Computed values

compound & case & functional & remark & ICOHP_avg(F–Mg) for introduced F bound to 5 Mg (the highest of them more than 0.6 Å above that F) [eV] & F–Mg bond order ⟨ICOBI⟩ for added F with 5-fold Mg coordination and at least one bonded Mg more than 0.6 Å above it \\
\hline
MgO(111) pre-fluorinated to 13.1 bridging F/nm², with 1.1 O/nm² subsequently replaced at 2 F per O & 0.92 nm² cell & r²SCAN+rVV10 & a rebuilt layer, which a real surface needn't reach; from a provisional projection & -0.86 & 0.07 \\